formula  method  barrier height for holes going from LaAl0.25Lu0.75O3 to LaAl0.5Y0.5O3 [eV]  computed energy gap of LaAl0.25Lu0.75O3 [eV]  computed energy gap of LaAl0.5Y0.5O3 [eV]
interface of LaAl0.25Lu0.75O3 with LaAl0.5Y0.5O3 (substrate: LaAl0.5Y0.5O3(001))  a dielectric-dependent hybrid with spin–orbit coupling  0.516  6.368  6.715